{"compound": "pristine W(110)", "system": "reaction Si2Cl6 → Si(SiCl3)Cl2* + Cl* at a full inhibitor layer of butanethiol (bound by BuSH → C4H9* + S* + ½ H2; 2.7 per nm²), less one molecule per cell,, 1.48 nm² cell, gas at 10 Pa", "method": "transition-state theory on optB88-vdW//r2SCAN+rVV10", "remark": "not checked against measurements; the product can fall back, so it assumes a further step that takes 1 s; with estimated vibrations", "log10 of the net rate per site in s⁻¹, ignoring competing reactions (250 °C)": 4.1, "log10 of the net rate per site in s⁻¹, ignoring competing reactions (400 °C)": 2.3, "log10 of the net rate per site in s⁻¹, ignoring competing reactions (550 °C)": -0.7}
{"compound": "AlAu", "space_group": "No. 11", "system": "Al_Au-V_Au pair, cell with β = 92°", "method": "RPBE", "remark": "the same calculation in r2SCAN missed its lab check on diffusion in compounds; a lower path may exist", "migration barrier (along b) [eV]": 0.58, "activation energy of diffusion, formation plus migration (along b, stoichiometric crystal at 300 °C) [eV]": 1.78, "migration barrier counted from the lowest metastable state on its path (along b) [eV]": 0.49}
{"compound": "amorphous indium gallium oxide with an atomic In:Ga ratio of 3:1", "system": "O atom (bonded to 2 In and 2 Ga; 3.53 Å from the defect) at interstitial H (charge -1; as a hydroxyl; nearest metals In at 2.4 Å, In at 2.5 Å, In at 2.6 Å, Ga at 2.9 Å and In at 2.9 Å)", "method": "HSE06 on r2SCAN geometries", "remark": "such values missed their lab check; a learned potential made the glass; it may ionize in a larger cell; metals trap two of the electrons, and in HSE06 such forms are almost never as stable as charge +1", "quadrupole coupling C_Q of ¹⁷O [MHz]": -3.62}
{"compound": "gaseous SiCl(OH)3", "system": "name: chlorotrihydroxysilane", "method": "binary-encounter-Bethe (BEB) theory on Hartree-Fock orbitals with an ωB97M-V threshold", "remark": "not checked against measurements", "total electron-impact ionization cross section at 12 eV [Å²]": 0.0415, "total electron-impact ionization cross section at 15 eV [Å²]": 0.683, "total electron-impact ionization cross section at 20 eV [Å²]": 2.63, "total electron-impact ionization cross section at 30 eV [Å²]": 5.98, "total electron-impact ionization cross section at 50 eV [Å²]": 9.15, "total electron-impact ionization cross section at 70 eV [Å²]": 10.1}
{"compound": "C-type Y2O3", "system": "B_Y center, on the 8a site with 6 O neighbours at a mean 2.28 Å", "method": "hybrid DFT (HSE06)", "remark": "the carriers may be the host's own; a charge may not be stable; the host's gap may be too narrow", "transition level above valence band (+4/+3) [eV]": 0.72, "transition level below conduction band (+4/+3) [eV]": 4.94, "transition level above valence band (+3/+1) [eV]": 0.82, "transition level below conduction band (+3/+1) [eV]": 4.83}
{"compound": "α-cristobalite SiO2(101) surface with 4.9 single silanol groups per nm²", "system": "O atom (in C2H6InO3; bonded to O and In; accepting an H bond from O) of the adsorbed product of the step O-InMe2* + O3 → O-InMe(OOOMe)* (earlier: InMe3 binds at O-H and loses Me as CH4), coverage 0.61 per nm²", "method": "r2SCAN on r2SCAN+rVV10 geometries", "remark": "the product may have lower forms", "Bader charge of O (ground state) [e]": -0.59, "Bader charge of O (with the core hole, counting its charge) [e]": -0.31, "adsorbate's gain of Bader electrons with the core hole (which overstates the charge transfer)": 0.14}
{"compound": "NH2 overlayer on Ru(10-15)", "system": "1.35 nm² cell", "method": "r2SCAN+rVV10//rev-vdW-DF2", "mean formation energy per adsorbate (13.3 per nm², against NH3(g) and H2(g)) [eV]": -0.40, "mean formation energy per adsorbate (14.8 per nm², against NH3(g) and H2(g)) [eV]": -0.24}
{"compound": "gaseous Ir(CH3O)F5", "method": "ωB97X-D3(BJ)", "dipole moment [D]": 4.83}